First-principles data

Na substituting for Ca in CaAl2O4 (P21/m) (1 in 4) was studied in DFT-HSE06, where its calculated width of the largest electronic gap close to E$_F$ equals 6.795 eV and its calculated gap between the highest occupied and lowest unoccupied levels equals 0.000 eV.
AuYMg$_2$ (Cmcm, no. 63) was studied in optB86b-vdW (remark: doubtful: it includes the strain energy of another functional's geometry), where its E$_f$ equals -0.52 eV/atom.
Within BEEF-vdW, a neutral Y vacancy (V$_{\mathrm{Y}}$) in Al$_8$NiY$_2$ (P4/mmm, no. 123) (33-atom cell) is found to have a density of states within about 0.4 eV of the Fermi energy of 0.320 states/eV per atom.
Within DFT-r2SCAN, a neutral Sn-on-Ge antisite defect (Sn$_{\mathrm{Ge}}$) (site 5 of 7) in SnGe$_{11}$ (Pmm2, no. 25) (24-atom cell, Ge-rich) is found to have an E$_f$ of -0.05 eV.
Within WC, a neutral Sn interstitial in Mg14NiSn (Amm2) (32-atom cell) is found to have a density of states within about 0.4 eV of the Fermi energy of 0.402 states/eV per atom.
Within PET-MAD-S 1.6 (machine-learned potential), Ta$_3$S$_4$ (P6$_3$/m, no. 176) is found to have an atomic volume of 19.1 Å³ per atom.
Within DFT-PBEsol, BaAu3Si (C2/m) is found to have a density of states within about 0.4 eV of the Fermi energy of 0.417 states/eV per atom.
Within HISS, the (010) facet of CdPb$_5$S$_6$ (C2/m, no. 12) (6.2 Å film) is found to have a calculated direct gap E$_g$,dir of 0.833 eV.
Within DFT-HSE06, a Ba atom occupying a Sr lattice site (Ba$_{\mathrm{Sr}}$) in Al$_9$CaSr$_2$ (R-3m, no. 166) (1 in 8) is found to have a density of states within about 0.4 eV of the Fermi energy of 0.339 states/eV per atom.
Within DFT-PBEsol, Sc$_4$AsTe$_4$ (C2/m, no. 12) is found to have a calculated band gap of 0.00 eV.
Within SCAN+rVV10, RuW$_8$ (I4/mmm, no. 139) (remark: doubtful: it includes the strain energy of another functional's geometry) is found to have an E$_f$ of 0.09 eV/atom.
The (110) facet of AlCoTaLi (F-43m, no. 216) (16.6 Å film) was studied in DFT-PBEsol, where its WF equals 3.55 eV.